Simulation summary

1T-TiSe2 [P-3m1] was studied in optB88-vdW, where its K_0 equals 37 GPa.
BHf6SiSn [P-6] was studied in PET-OMat-S (machine-learned potential), where its K_0 equals 127 GPa.